{"compound": "O9 V4", "space_group": "Pnma, #62", "method": "r²SCAN+U", "absorption of a small sphere in water (400 to 700 nm) [μm²/μm³]": 4.8, "absorption of a small sphere in water (700 to 1350 nm) [μm²/μm³]": 4.3}